At the r2SCAN level, orthorhombic AuInSb2 (space group #25) shows a calculated band gap of 0.00 eV.
At the PBEsol level, Y2ScAlN4 (space group Pmmm) (remark: without LO-TO splitting) shows a highest zone-center phonon of 659 cm⁻¹.